Q: What does RPBE give for orthorhombic CoP (011) (remark: on (011), nearest to Co)?
A: The DFT-RPBE energy of side-by-side CH4 dissociation products is 2.27 eV.

Task: estimate the RPBE result for LaPdGa3 (112) (I4mm).
Answer: DFT-RPBE energy of side-by-side CH4 dissociation products 1.04 eV